Computed values

## SrYGa3O7 (space group Cmm2)
the study of doping limits (r²SCAN, against HSE06's band edges) results
n-type doping limit below the conduction band minimum: 1.66 eV

## tetragonal LaBiOS2
the study of doping limits (r²SCAN+rVV10, against HSE06's band edges) results
n-type doping limit below the conduction band minimum: -0.46 eV
p-type pinning energy relative to the VBM: 0.69 eV

## aluminum selenide (Al2Se3) (space group Cc)
the study of doping limits (r²SCAN, against HSE06's band edges) results
n-type doping limit below the conduction band minimum: 0.47 eV
p-type pinning energy relative to the VBM: -0.09 eV
larger of the n-type and p-type doping limits: 0.47 eV

## LuCuS2 (space group P3m1)
the study of doping limits (r²SCAN, against HSE06's band edges) results
n-type doping limit below the conduction band minimum: 1.23 eV
p-type pinning energy relative to the VBM: 0.24 eV
doping limit (lesser of n-type and p-type): 0.24 eV

## K2ZnGeTe4 (space group I-42m)
the study of doping limits (r²SCAN+rVV10, against HSE06's band edges) results
n-type doping limit below the conduction band minimum: -0.26 eV
p-type pinning energy relative to the VBM: 0.18 eV
doping limit (lesser of n-type and p-type): -0.26 eV

## SmInS3 (space group Pmc21)
the study of doping limits (r²SCAN, against HSE06's band edges) results
n-type doping limit below the conduction band minimum: -0.02 eV
p-type pinning energy relative to the VBM: 0.13 eV

## Cs2LiVO4 (space group Cmc21)
the study of doping limits (r²SCAN, against HSE06's band edges) results
n-type doping limit below the conduction band minimum: 0.00 eV

## In2AlP3 (space group I-4m2)
the study of doping limits (r²SCAN+rVV10, against HSE06's band edges) results
n-type doping limit below the conduction band minimum: -0.23 eV
p-type pinning energy relative to the VBM: -0.22 eV

## rhombohedral bismuth selenide
the study of doping limits (r²SCAN+rVV10, against HSE06's band edges) results
n-type doping limit below the conduction band minimum: -0.31 eV
p-type pinning energy relative to the VBM: -0.11 eV

## Cu3TaTe4 (space group P-43m)
the study of doping limits (r²SCAN+rVV10, against HSE06's band edges) results
n-type doping limit below the conduction band minimum: 0.245 eV
p-type pinning energy relative to the VBM: -0.29 eV

## SrZnSnSe4 (space group Ama2)
the study of doping limits (r²SCAN, against HSE06's band edges) results
n-type doping limit below the conduction band minimum: 0.67 eV
p-type pinning energy relative to the VBM: 0.71 eV
larger of the n-type and p-type doping limits: 0.71 eV

## La2HfO5 (space group Pnma)
the study of doping limits (r²SCAN, against HSE06's band edges) results
n-type doping limit below the conduction band minimum: 0.43 eV
p-type pinning energy relative to the VBM: 1.19 eV

## lithium thiophosphate (Li3PS4) (space group Pmn21)
the study of doping limits (r²SCAN, against HSE06's band edges) results
n-type doping limit below the conduction band minimum: 1.251 eV
p-type pinning energy relative to the VBM: 0.68 eV

## Bi5CuS8 (space group C2)
the study of doping limits (r²SCAN, against HSE06's band edges) results
n-type doping limit below the conduction band minimum: -0.06 eV
p-type pinning energy relative to the VBM: 0.58 eV
larger of the n-type and p-type doping limits: 0.58 eV

## Nd2PdO4 (space group Cmce)
the study of doping limits (r²SCAN, against HSE06's band edges) results
n-type doping limit below the conduction band minimum: -0.43 eV
p-type pinning energy relative to the VBM: 0.65 eV

## Ba2TaN3 (space group C2/c)
the study of doping limits (r²SCAN+rVV10, against HSE06's band edges) results
n-type doping limit below the conduction band minimum: -0.55 eV